We ran LAK ΔSCF on r²SCAN geometries on the O atom (of those within 4 Å) whose 1s level changes most at an O vacancy holding two H (charge 0) in a-InGaO (In:Ga = 3:1) (remark: not checked against measurements; a learned potential made the glass) and found that its avg. ΔBE(O 1s) (4 sites, vs. mean O BE of the defect-free film) is -0.15 eV, its O 1s core-level binding energy shift relative to the O average in the defect-free film (minimum over 4 sites) is -0.48 eV, its O 1s binding energy minus its mean over O atoms in the defect-free film, highest of 4 sites is 0.25 eV and its 1-sigma scatter of the oxygen 1s core-electron binding energy shift (ΔCEBE) across 4 sites is 0.30 eV.
When an O atom (bonded to 1 N at 1.54 Å and 2 Al at 1.79 to 1.80 Å; bonded to the added N; 4.3 Å into the amorphous Al2O3 from the interface) at an O vacancy with added N (charge +1; 5.2 Å into the amorphous Al2O3 from the interface) in a stack of amorphous Al2O3 on an amorphous In3GaZn2O8 substrate is calculated with HSE06 ΔSCF (remark: atoms' shifts narrowly missed their lab check; one small model of the interface; includes a wider rearrangement of the stack), the XPS binding-energy shift of O 1s from the same atom's defect-free value is 1.64 eV.
We ran PBEsol ΔSCF on r²SCAN+rVV10 geometries on an O atom (bonded to O and 2 Hf of the surface) of adsorbed atomic O on hydroxylated monoclinic HfO2(-111), with 2.3 terminal OH and 2.3 bridging OH per nm² (coverage 0.76 per nm²) (remark: not checked against measurements; less sure, as electrons probably drifted into a level that the hole pulls down) and found that its O 1s chemical shift referenced to the oxygen atom bonded to 2 H in the free H2O molecule is -2.41 eV.
We ran r²SCAN ΔSCF on Mg on Zn's site in InGaZnO4 (P2/m) (Ga and Zn ordered in rows, charge 0, atom: O with 2 Ga at 1.87 to 2.16 Å, 1 Mg at 1.97 Å and 1 Zn at 1.98 Å, 2.0 Å from the defect) (remark: such values missed their lab check) and found that its O 1s core-level shift relative to the same site in the perfect crystal is -0.10 eV, its O 1s core-level binding energy shift relative to the average over O sites in the perfect crystal is -0.03 eV, its O 1s BE shift due to initial-state effects, relative to the same lattice site in the pristine bulk is -0.27 eV and its final-state contribution to the O 1s core-level shift relative to the same site in the perfect crystal is 0.17 eV.
We ran r²SCAN ΔSCF on HSE06 geometries on an O atom (bonded to 2 Al at 1.70 to 1.81 Å with an angle of 156°; 4.7 Å from the defect's centre; 3.7 Å into the amorphous Al2O3 from the interface) at an O vacancy (charge 0; 5.2 Å into the amorphous Al2O3 from the interface) in a stack of amorphous Al2O3 on amorphous InGa3Zn2O8 (remark: atoms' shifts narrowly missed their lab check; one small model of the interface) and found that its XPS binding-energy shift of O 1s from the same atom's defect-free value is -0.01 eV.
We ran LAK ΔSCF on r²SCAN geometries on a random atom in amorphous In-Ga-Zn oxide (In:Ga:Zn = 2:1:2) (defect-free) (remark: not checked against measurements; a learned potential made the glass) and found that its average O 1s binding energy of the 4 sites bonded to 2 Ga and 1 Zn minus the average for O in the defect-free film is 0.19 eV, its average O 1s binding energy of the 3 sites bonded to 1 Ga and 3 Zn minus the average for O in the defect-free film is 0.19 eV, its average O 1s binding energy of the 5 sites bonded to 2 In and 2 Zn minus the average for O in the defect-free film is 0.00 eV, its average O 1s binding energy of the 4 sites bonded to 3 In and 1 Zn minus the average for O in the defect-free film is -0.13 eV, its O 1s XPS binding-energy shift from the element's average in the defect-free film (mean over the 4 sites with a bonding environment of 1 In, 1 Ga and 1 Zn) is -0.13 eV and its avg. ΔBE(Zn 2p) (8 sites, vs. mean Zn BE of the defect-free film) is 0.02 eV.
When an O atom (of a hydroxyl; neighbours Ga at 1.92 Å (which has 5 O), In at 2.21 Å (4 O), In at 2.65 Å (7 O); H at 1.013 Å; 1.01 Å from the defect) at interstitial H (charge -1; as a hydroxyl; nearest metals Ga at 2.3 Å, In at 2.5 Å, In at 2.7 Å, In at 2.7 Å and In at 2.9 Å) in a-InGaO (In:Ga = 1:1) is calculated with r²SCAN ΔSCF (remark: a learned potential made the glass; metals trap two of the electrons, and in HSE06 such forms are almost never as stable as charge +1; without the cell's charged background, about 0.2 eV higher per unit of positive charge), the EB(O 1s) − ⟨EB(O 1s, defect-free film)⟩ is 0.32 eV.
We ran LAK ΔSCF on r²SCAN geometries on an O atom (of a hydroxyl; neighbours In at 2.13 Å (which has 6 O), In at 2.17 Å (6 O); H at 0.980 Å; 0.98 Å from the defect) at interstitial H (charge +1; as a hydroxyl; nearest metals Ga at 2.4 Å, In at 2.5 Å, Ga at 2.6 Å, In at 2.7 Å and Ga at 2.8 Å) in a-InGaO (In:Ga = 1:2) (remark: a learned potential made the glass; without the cell's charged background, about 0.2 eV higher per unit of positive charge) and found that its EB(O 1s) − ⟨EB(O 1s, defect-free film)⟩ is 0.76 eV.
We ran PBEsol ΔSCF on r²SCAN geometries on an O atom (bonded to 3 Hf at 1.99 to 2.11 Å; 3.3 Å into the monoclinic HfO2(001) from the electrode's outer plane) in a stack of monoclinic HfO2(001) between TiN(111) electrodes (remark: atoms' shifts narrowly missed their lab check; one small model of the interface; the shift's zero is unsure by a few tenths of an eV) and found that its O 1s binding energy shift relative to the average in monoclinic HfO2(001) at 3 to 5.5 Å from the metal is -0.19 eV, its oxygen 1s chemical shift excluding final-state screening, referred to the average photoemission line in monoclinic-phase HfO2(001) between 3 and 5.5 Å from the metal is -0.21 eV and its final-state contribution to the O 1s core-level shift relative to the mean line 3 to 5.5 Å from the metal in monoclinic HfO2(001) is 0.02 eV.
When an O atom (bonded to 1 C at 1.42 Å and 1 Al at 1.69 Å with an angle of 164°; 0.5 Å into the amorphous Al2O3 from the interface at the C face (000-1) of 4H-SiC) in a stack of heterostructure of Al2O3 on 4H-SiC with (0001) substrate orientation is calculated with PBEsol ΔSCF on HSE06 geometries (remark: atoms' shifts narrowly missed their lab check; one small model of the interface), the oxygen 1s binding energy minus its average over the interior of the amorphous Al2O3 layer is -0.57 eV, the O 1s BE shift due to initial-state effects, relative to the average BE inside the a-Al2O3 layer is 0.07 eV and the final-state part of the O 1s CLS (vs. a-Al2O3 interior mean) is -0.64 eV.
When an O atom (bonded to 1 H at 0.98 Å, 1 Al at 1.94 Å and 1 Ga at 1.94 Å; bonded to the added H; 0.9 Å into the amorphous InGaZnO4 from the interface) at a Ga vacancy with added 2 H (charge -1; 2.0 Å into the amorphous InGaZnO4 from the interface) in a stack of amorphous Al2O3 on an amorphous InGaZnO4 substrate is calculated with HSE06 ΔSCF (remark: atoms' shifts narrowly missed their lab check; one small model of the interface; includes a wider rearrangement of the stack; a lower structure may be missing), the XPS binding-energy shift of O 1s from the same atom's defect-free value is 1.02 eV.
When an O atom (of a hydroxyl; neighbours Ga at 1.89 Å (which has 4 O), In at 2.17 Å (6 O); H at 0.994 Å; 0.99 Å from the defect) at interstitial H (charge +1; as a hydroxyl; nearest metals Ga at 2.4 Å, In at 2.5 Å, Ga at 2.7 Å, Ga at 2.8 Å and In at 3.2 Å) in amorphous multicomponent oxide with In, Ga and Zn cations in a mole ratio of 2:2:1 is calculated with HSE06 ΔSCF on r²SCAN geometries (remark: a learned potential made the glass; without the cell's charged background, about 0.2 eV higher per unit of positive charge), the EB(O 1s) − ⟨EB(O 1s, defect-free film)⟩ is 1.01 eV.